Calculated properties

Formula & Case & Method & Remark & Quadrupole coupling C_Q of ⁶⁷Zn [MHz] & Field-gradient asymmetry η \\
\hline
amorphous indium zinc oxide with an atomic In:Zn ratio of 1:5 & Zn atom (bonded to 4 O; 2.49 Å from the defect) at an O vacancy (charge 0; the missing O was bonded to 2 In and 2 Zn; nearest metals In at 1.5 Å, Zn at 2.0 Å, In at 2.5 Å, Zn at 2.5 Å and Zn at 3.3 Å) & r2SCAN & such values missed their lab check; a learned potential made the glass; includes a lasting rearrangement of the glass & 34.4 & 0.27 \\